YRe2GeC in Cmcm | PBEsol | density 11.49 g/cm³ | average nearest-neighbor distance ⟨d$_{NN}$⟩ 2.201 Å | unit cell dimension a 3.958 Å | lattice parameter b 10.79 Å | c 7.388 Å | average bond length from Ge to its 6 closest atoms 2.510 Å
ZrSnTi$_{2}$Se$_{8}$, 2D sheet | PBEsol | E$_{vac}$ − E$_{F}$ 5.48 eV
Si$_{6}$Ge$_{5}$Sn in P1, triclinic, Bi at the Ge position (next to 3 Ge and 1 Si), 1 of 10 replaced | r²SCAN | calculated energy separation between the highest filled and lowest empty states 0.000 eV
ordered Sn$_{0.5}$Si$_{0.5}$O$_{2}$(1 0 0) surface in Pmn2$_{1}$, orthorhombic, 6.0 Å thick film | PBE (remark: doubtful: the cells may differ in a second way, such as a distortion that only some of them made, so their differences needn't come from the stated change) | electron affinity χ 6.21 eV